Simulation summary

r²SCAN+U shifted to the HSE06 gap gives NiSe2O5 in Pbcn a refractive index along the a axis at 589 nm of 2.06, a refractive index along the b axis at 589 nm of 2.11 and a RI at 589 nm (along c) of 2.01.
r²SCAN shifted to the HSE06 gap + spin-orbit coupling gives BaBiO5As in P-1 a principal refractive index at 589 nm (axis inclined 32° to c) of 1.92, a refractive index at 589 nm nearly normal to the ac plane of 1.96 and an index of refraction at 45° to the a-axis for a wavelength of 589 nm of 2.00.